Simulation summary

1. ScTa2Ru3 [P4/mmm]: r2SCAN resistivity times mean free path, ρλ (along c) 38.69 10⁻¹⁶ Ω m²
2. Hf2 Ir3 Sc1 [P4/mmm]: PBEsol resistivity times mean free path, ρλ (along c) 7.268 10⁻¹⁶ Ω m²